* two-atom system of uncharged Na and K in free space, lowest electronic state found, head-on collision, by centre-of-mass energy: scalar-relativistic CCSD(T) (remark: not checked against measurements) closest-approach distance at 1000 eV 0.4014 Å, closest-approach distance at 3000 eV 0.2428 Å
* an isolated pair of neutral Cr and Lu atoms, lowest electronic state found, head-on collision, by centre-of-mass energy: scalar-relativistic r2SCAN (remark: not checked against measurements) closest-approach distance at 1000 eV 0.620 Å, closest-approach distance at 3000 eV 0.4475 Å
* two-atom system of uncharged H and Cs in free space, lowest electronic state found, head-on collision, by centre-of-mass energy: scalar-relativistic LDA (remark: not checked against measurements) closest-approach distance at 1 eV 1.542 Å, closest-approach distance at 3 eV 1.390 Å, closest-approach distance at 10 eV 1.126 Å, closest-approach distance at 30 eV 0.850 Å, closest-approach distance at 100 eV 0.578 Å, closest-approach distance at 300 eV 0.3724 Å
* two-atom system of uncharged Cl and Kr in free space, lowest electronic state found, head-on collision, by centre-of-mass energy: scalar-relativistic ωB97M-V (remark: not checked against measurements) closest-approach distance at 1000 eV 0.531 Å, closest-approach distance at 3000 eV 0.3546 Å
* two-atom system of uncharged H and K in free space, lowest electronic state found, head-on collision, by centre-of-mass energy: scalar-relativistic LDA (remark: not checked against measurements) closest-approach distance at 1 eV 1.361 Å, closest-approach distance at 3 eV 1.210 Å, closest-approach distance at 10 eV 0.936 Å, closest-approach distance at 30 eV 0.670 Å, closest-approach distance at 100 eV 0.4412 Å, closest-approach distance at 300 eV 0.2653 Å
* two-atom system of uncharged Cr and Ru in free space, lowest electronic state found, head-on collision, by centre-of-mass energy: scalar-relativistic CCSD(T) (remark: not checked against measurements; less sure, as one determinant describes the pair poorly) closest-approach distance at 1 eV 1.554 Å, closest-approach distance at 3 eV 1.492 Å, closest-approach distance at 10 eV 1.371 Å, closest-approach distance at 30 eV 1.212 Å
* an isolated pair of neutral Be and Cl atoms, lowest electronic state found, head-on collision, by centre-of-mass energy: scalar-relativistic ωB97M-V (remark: not checked against measurements) closest-approach distance at 1000 eV 0.2646 Å, closest-approach distance at 3000 eV 0.1424 Å
* an isolated pair of neutral Y and Lu atoms, lowest electronic state found, head-on collision, by centre-of-mass energy: scalar-relativistic Hartree-Fock (remark: not checked against measurements) closest-approach distance at 1000 eV 0.690 Å, closest-approach distance at 3000 eV 0.511 Å
* two-atom system of uncharged Fe and Co in free space, lowest electronic state found, head-on collision, by centre-of-mass energy: scalar-relativistic r2SCAN (remark: not checked against measurements) closest-approach distance at 1000 eV 0.517 Å, closest-approach distance at 3000 eV 0.3647 Å
* two-atom system of uncharged S and Ni in free space, lowest electronic state found, head-on collision, by centre-of-mass energy: scalar-relativistic CCSD(T) (remark: not checked against measurements) closest-approach distance at 3000 eV 0.3186 Å
* two-atom system of uncharged Zn and Ta in free space, lowest electronic state found, head-on collision, by centre-of-mass energy: scalar-relativistic ωB97M-V (remark: not checked against measurements) closest-approach distance at 300 eV 0.870 Å, closest-approach distance at 1000 eV 0.654 Å, closest-approach distance at 3000 eV 0.4784 Å
* an isolated pair of neutral Co and Tl atoms, lowest electronic state found, head-on collision, by centre-of-mass energy: scalar-relativistic PBE0 (remark: not checked against measurements; lacks spin-orbit coupling, which matters here) closest-approach distance at 1 eV 2.002 Å, closest-approach distance at 3 eV 1.878 Å, closest-approach distance at 10 eV 1.662 Å, closest-approach distance at 30 eV 1.421 Å, closest-approach distance at 100 eV 1.140 Å
* two-atom system of uncharged Ba and W in free space, lowest electronic state found, head-on collision, by centre-of-mass energy: scalar-relativistic LDA (remark: not checked against measurements; lacks spin-orbit coupling, which matters here) closest-approach distance at 1 eV 1.980 Å, closest-approach distance at 3 eV 1.893 Å, closest-approach distance at 10 eV 1.729 Å, closest-approach distance at 30 eV 1.526 Å, closest-approach distance at 100 eV 1.258 Å
* an isolated pair of neutral Na and As atoms, lowest electronic state found, head-on collision, by centre-of-mass energy: scalar-relativistic r2SCAN (remark: not checked against measurements) closest-approach distance at 1000 eV 0.4484 Å, closest-approach distance at 3000 eV 0.2957 Å
* an isolated pair of neutral Ni and Xe atoms, lowest electronic state found, head-on collision, by centre-of-mass energy: scalar-relativistic r2SCAN (remark: not checked against measurements) closest-approach distance at 1000 eV 0.633 Å, closest-approach distance at 3000 eV 0.4544 Å
* two-atom system of uncharged Li and Ga in free space, lowest electronic state found, head-on collision, by centre-of-mass energy: scalar-relativistic LDA (remark: not checked against measurements) closest-approach distance at 1 eV 1.685 Å, closest-approach distance at 3 eV 1.470 Å, closest-approach distance at 10 eV 1.166 Å, closest-approach distance at 30 eV 0.890 Å, closest-approach distance at 100 eV 0.642 Å, closest-approach distance at 300 eV 0.440 Å
* two-atom system of uncharged V and I in free space, lowest electronic state found, head-on collision, by centre-of-mass energy: scalar-relativistic MP2 (remark: not checked against measurements) closest-approach distance at 1000 eV 0.615 Å, closest-approach distance at 3000 eV 0.4335 Å
* an isolated pair of neutral H and Mo atoms, lowest electronic state found, head-on collision, by centre-of-mass energy: scalar-relativistic CCSD(T) (remark: not checked against measurements) closest-approach distance at 1000 eV 0.1849 Å, closest-approach distance at 3000 eV 0.0986 Å
* an isolated pair of neutral Cr and Hg atoms, lowest electronic state found, head-on collision, by centre-of-mass energy: scalar-relativistic Hartree-Fock (remark: not checked against measurements) closest-approach distance at 1000 eV 0.652 Å, closest-approach distance at 3000 eV 0.4685 Å
* two-atom system of uncharged He and Hf in free space, lowest electronic state found, head-on collision, by centre-of-mass energy: scalar-relativistic r2SCAN (remark: not checked against measurements; lacks spin-orbit coupling, which matters here) closest-approach distance at 1 eV 1.730 Å, closest-approach distance at 3 eV 1.450 Å, closest-approach distance at 10 eV 1.177 Å, closest-approach distance at 30 eV 0.925 Å, closest-approach distance at 100 eV 0.662 Å
* an isolated pair of neutral Ti and Ge atoms, lowest electronic state found, head-on collision, by centre-of-mass energy: scalar-relativistic CCSD(T) (remark: not checked against measurements) closest-approach distance at 3000 eV 0.3691 Å
* two-atom system of uncharged Na and Mo in free space, lowest electronic state found, head-on collision, by centre-of-mass energy: scalar-relativistic LDA (remark: not checked against measurements) closest-approach distance at 1 eV 2.036 Å, closest-approach distance at 3 eV 1.831 Å, closest-approach distance at 10 eV 1.529 Å, closest-approach distance at 30 eV 1.250 Å, closest-approach distance at 100 eV 0.949 Å, closest-approach distance at 300 eV 0.697 Å
* two-atom system of uncharged Mn and Y in free space, lowest electronic state found, head-on collision, by centre-of-mass energy: scalar-relativistic PBE0 (remark: not checked against measurements) closest-approach distance at 1000 eV 0.582 Å, closest-approach distance at 3000 eV 0.4025 Å
* two-atom system of uncharged Kr and Tc in free space, lowest electronic state found, head-on collision, by centre-of-mass energy: scalar-relativistic Hartree-Fock (remark: not checked against measurements) closest-approach distance at 1 eV 2.716 Å, closest-approach distance at 3 eV 2.212 Å, closest-approach distance at 10 eV 1.811 Å, closest-approach distance at 30 eV 1.485 Å, closest-approach distance at 100 eV 1.166 Å, closest-approach distance at 300 eV 0.905 Å
* two-atom system of uncharged Be and Cr in free space, lowest electronic state found, head-on collision, by centre-of-mass energy: scalar-relativistic Hartree-Fock (remark: not checked against measurements) closest-approach distance at 1000 eV 0.287 Å, closest-approach distance at 3000 eV 0.1687 Å
* an isolated pair of neutral Na and Rb atoms, lowest electronic state found, head-on collision, by centre-of-mass energy: scalar-relativistic PBE0 (remark: not checked against measurements) closest-approach distance at 1 eV 2.297 Å, closest-approach distance at 3 eV 1.963 Å, closest-approach distance at 10 eV 1.602 Å, closest-approach distance at 30 eV 1.286 Å, closest-approach distance at 100 eV 0.942 Å, closest-approach distance at 300 eV 0.697 Å
* two-atom system of uncharged O and P in free space, lowest electronic state found, head-on collision, by centre-of-mass energy: scalar-relativistic MP2 (remark: not checked against measurements) closest-approach distance at 1000 eV 0.3243 Å, closest-approach distance at 3000 eV 0.194 Å
* two-atom system of uncharged V and As in free space, lowest electronic state found, head-on collision, by centre-of-mass energy: scalar-relativistic LDA (remark: not checked against measurements) closest-approach distance at 1000 eV 0.536 Å, closest-approach distance at 3000 eV 0.377 Å
* two-atom system of uncharged He and Be in free space, lowest electronic state found, head-on collision, by centre-of-mass energy: scalar-relativistic r2SCAN (remark: not checked against measurements) closest-approach distance at 1000 eV 0.0790 Å
* an isolated pair of neutral I and Au atoms, lowest electronic state found, head-on collision, by centre-of-mass energy: scalar-relativistic ωB97M-V (remark: not checked against measurements) closest-approach distance at 1 eV 1.998 Å, closest-approach distance at 3 eV 1.915 Å, closest-approach distance at 10 eV 1.752 Å, closest-approach distance at 30 eV 1.541 Å, closest-approach distance at 100 eV 1.276 Å, closest-approach distance at 300 eV 1.033 Å
* two-atom system of uncharged K and Os in free space, lowest electronic state found, head-on collision, by centre-of-mass energy: scalar-relativistic r2SCAN (remark: not checked against measurements; lacks spin-orbit coupling, which matters here) closest-approach distance at 1 eV 2.019 Å, closest-approach distance at 3 eV 1.822 Å, closest-approach distance at 10 eV 1.576 Å, closest-approach distance at 30 eV 1.345 Å, closest-approach distance at 100 eV 1.073 Å
* two-atom system of uncharged Ir and Pb in free space, lowest electronic state found, head-on collision, by centre-of-mass energy: scalar-relativistic ωB97M-V (remark: not checked against measurements) closest-approach distance at 300 eV 1.049 Å, closest-approach distance at 1000 eV 0.797 Å, closest-approach distance at 3000 eV 0.599 Å